Formula; Space group; System; Functional; O vacancy's donor level below the conduction-band bottom [eV]; Defect's deepest level, from the nearer band edge [eV]
MgMo2O7; P21/c; O vacancy; r2SCAN, against HSE06's band edges; 0.98; 2.48